Computed values

With MACE-MPA-0 (machine-learned potential), we obtain for Ca₂LaRuO₆ in No. 148 (remark: not the ground state) a lowest optical phonon at the zone centre (negative if imaginary) of 120.1 cm⁻¹.